We ran DFT (r2SCAN) on the (100) surface of NiPdSi2 (space group P21) (13.5 Å film) and found that its work function is 4.87 eV. When a 2D form of vulcanite copper(II) telluride (space group No. 59) (layer number N = 1) is calculated with r²SCAN+D3(BJ), the work function is 4.66 eV.